## WSn3S6Te2 (space group P3m1), on the lattice of WMo3S6Te2
PBEsol results
remark: doubtful
average DOS within approximately ±0.4 eV of the Fermi level: 0.304 states/eV per atom

## SnAu2MgBa (space group F222, no. 22)
PBEsol+D3(BJ) results
average DOS within approximately ±0.4 eV of the Fermi level: 0.499 states/eV per atom

## Al3Ni6Ti2Ta (space group Immm, no. 71)
PBEsol results
average DOS within approximately ±0.4 eV of the Fermi level: 0.742 states/eV per atom
modulus of rigidity (Hill average): 57.80 GPa
Young's modulus E in the Hill approximation: 157.3 GPa
ω_max(Γ) of the simulation cell: 332.9 1/cm
alloy formation enthalpy from the Fm-3m parent compounds TiNi2Al and TaNi2Al: 0.640 meV atom⁻¹
polycrystalline Poisson's ratio ν (Hill average): 0.361

## AgIn2Sn2 (space group Fmm2)
vdW-DF results
average DOS within approximately ±0.4 eV of the Fermi level: 0.493 states/eV per atom

## CaCd2GaAl (space group C2)
LDA results
average DOS within approximately ±0.4 eV of the Fermi level: 0.339 states/eV per atom

## gamma-AlTi
SG4 results
average DOS within approximately ±0.4 eV of the Fermi level: 0.900 states/eV per atom

## Al9Sc2Zr (space group P-3m1, no. 164)
HSE06 results
average DOS within approximately ±0.4 eV of the Fermi level: 0.268 states/eV per atom

## Al6Ga3ZrHf2 (space group Fmmm, no. 69), +1.6% biaxial strain in the (001) plane
optB88-vdW results
average DOS within approximately ±0.4 eV of the Fermi level: 0.321 states/eV per atom

## SnRh2Cr (space group I4/mmm, no. 139), +2% uniaxial strain along [110], other dimensions held
rev-vdW-DF2+SOC results
average DOS within approximately ±0.4 eV of the Fermi level: 0.657 states/eV per atom
highest spin magnetic moment among all atomic sites: 2.862 μ_B
maximum absolute local orbital moment: 0.023 μ_B

## Pd4Ru2Sc3Zr3 (space group I4/mmm, no. 139), +1.6% biaxial strain in the (110) plane
TM results
average DOS within approximately ±0.4 eV of the Fermi level: 0.700 states/eV per atom

## GePbSi2C3Sn (space group Cm, no. 8)
PBEsol+D3(BJ) results
average DOS within approximately ±0.4 eV of the Fermi level: 0.101 states/eV per atom

## Ga3Rh6ZrHf2 (space group Immm, no. 71)
AM05 results
average DOS within approximately ±0.4 eV of the Fermi level: 0.310 states/eV per atom

## Ir3Fe (space group P6_3/mmc, no. 194)
LDA results
remark: not the ground state
average DOS within approximately ±0.4 eV of the Fermi level: 1.215 states/eV per atom
spin polarization near E_F: 33.65 %
highest spin magnetic moment among all atomic sites: 2.420 μ_B

## Fe2Mn2N (space group P4/mmm, no. 123)
PBEsol results
average DOS within approximately ±0.4 eV of the Fermi level: 1.146 states/eV per atom
spin polarization near E_F: 6.66 %
highest spin magnetic moment among all atomic sites: 2.733 μ_B
alloy formation enthalpy from the Pm-3m parent compounds Mn4N and Fe4N: 23.15 meV atom⁻¹

## ordered Ba0.5Sr1.5CoPdN (space group Fmmm, no. 69)
SG4 results
average DOS within approximately ±0.4 eV of the Fermi level: 0.474 states/eV per atom

## HgSbP (space group P3m1, no. 156)
HSE06+D3(BJ) results
average DOS within approximately ±0.4 eV of the Fermi level: 0.079 states/eV per atom

## ordered Zr1.5Ti1.5Te2 (space group Amm2, no. 38)
BEEF-vdW results
average DOS within approximately ±0.4 eV of the Fermi level: 0.825 states/eV per atom
alloy formation enthalpy from the I4/mmm parent compounds Zr3Te2 and Ti3Te2: 32.26 meV atom⁻¹

## ordered HfS1.25Te0.75 (space group Pm, no. 6), +0.8% uniaxial strain along [100]
r2SCAN+D3(BJ) results
average DOS within approximately ±0.4 eV of the Fermi level: 0.118 states/eV per atom
strain-induced change in total energy: 0.542 meV atom⁻¹
σ_uniaxial (tensile > 0): 0.854 GPa

## Bi2SnCd (space group I-42d, no. 122)
SCAN results
average DOS within approximately ±0.4 eV of the Fermi level: 0.176 states/eV per atom

## Mg3Ca3Ge2O2 (space group Fmm2, no. 42)
rev-vdW-DF2 results
average DOS within approximately ±0.4 eV of the Fermi level: 0.110 states/eV per atom

## AgNa5Au2 (space group P-4m2, no. 115)
r2SCAN results
average DOS within approximately ±0.4 eV of the Fermi level: 0.271 states/eV per atom
modulus of rigidity (Hill average): 8.92 GPa
Young's modulus E in the Hill approximation: 24.24 GPa
ω_max(Γ) of the simulation cell: 205.4 1/cm
polycrystalline Poisson's ratio ν (Hill average): 0.359
longitudinal wave velocity of the polycrystalline aggregate: 2.629 km/s

## La2Y3Ta2O12 (space group C2/m)
r2SCAN results
remark: doubtful: a missing or small moment may come from starting with too little spin, or none
average DOS within approximately ±0.4 eV of the Fermi level: 0.097 states/eV per atom

## Zn3Ca2SrBa6 (space group Cmm2, no. 35), +3% biaxial strain in the (001) plane, other dimensions held
PBEsol results
average DOS within approximately ±0.4 eV of the Fermi level: 1.208 states/eV per atom
strain-induced change in total energy: 8.480 meV atom⁻¹
mean in-plane normal stress in the tension-positive convention: 1.039 GPa

## Al3Fe2Mn (space group Cmmm, no. 65)
r2SCAN results
average DOS within approximately ±0.4 eV of the Fermi level: 0.558 states/eV per atom
spin polarization near E_F: -40.68 %
ω_max(Γ) of the simulation cell: 387.9 1/cm
highest spin magnetic moment among all atomic sites: 3.106 μ_B